Computed values

When L12 AgCu3 is calculated with EAM (force field), the incompressibility is 107 GPa.
When ZrCo5Al2 (R-3m) (lattice fixed to that of VCo5Al2) is calculated with HISS (remark: doubtful: the cell isn't fully relaxed), the electronic DOS in a window of about ±0.2 eV centered on the Fermi energy is 0.267 states/eV per atom, the spin polarization near EF is 3.12 % and the maximum local spin moment is 1.903 μB.